Computed values

IrSbP in P21/c | r²SCAN | m_e* 1.42 m_e
monoclinic Sr₂Mg₃CdSb₂Bi₂ in Cm | AM05 | m_e* 0.07 m_e
monoclinic Mg₄SnSe₂STe₂ in Pm | r²SCAN (remark: doubtful) | m_e* 0.28 m_e
rhombohedral CuSiAsS in R3m | r²SCAN | m_e* 0.25 m_e
KYSiSe2S2 in P21 | GGA-PBEsol (remark: doubtful) | m_e* 1.25 m_e
In4AlP5 in I-4m2 | r2SCAN+D4 | m_e* 0.12 m_e
rhombohedral ZrS₂ in R-3m, 2D sheet, 5-layer slab | HSE06+D3 | m_e* 0.49 m_e
monoclinic ZrHf₂SeS₅ in Cm | HSE06+D3(BJ) (remark: doubtful) | m_e* 0.60 m_e
tetragonal LaLuAl₂O₆ in P4/mmm | AM05 | m_e* 0.49 m_e
orthorhombic Ge₂TiSiO₈ in Pmmm | GGA-PBEsol | m_e* 0.77 m_e
orthorhombic MgAsP in Pna2₁ | HSE | m_e* 0.47 m_e
rhombohedral Cs₄MgP₂ in R-3m | GGA-PBEsol | m_e* 0.26 m_e
tetragonal SiSe₂ in P-4m2, 2D sheet, 3-layer slab | LDA+SOC | m_e* 0.21 m_e
triclinic Cu₄Al₄TeSe₃S₄ in P1 | r²SCAN | m_e* 0.23 m_e
monoclinic InGaS₂ in Cm | DFT-LDA | m_e* 0.33 m_e
Hf2Ni2AlSb in I-42d | HSE | m_e* 0.40 m_e